At the PBEsol on HSE06 geometries level, a substitutional Fe impurity at the La site in A-type lanthanum(III) oxide (charge state +2, total spin 7/2, point group approx. Cs) (remark: not a gapped ground state in this method) shows a summed spin population Σρ(Fe) of 3.93 electrons, a summed spin population Σρ(La) of 0.07 electrons and a summed spin population Σρ(O) of 3.00 electrons. According to PBEsol on HSE06 geometries, the Zn–Fe complex (Zn_Ga–Fe_Ga) in gallium(III) nitride (charge state -1, total spin 5/2, point group approx. Cs) has a summed spin population Σρ(Fe) of 3.81 electrons, a summed spin population Σρ(Ga) of 0.17 electrons, a summed spin population Σρ(N) of 0.99 electrons and a summed spin population Σρ(Zn) of 0.02 electrons.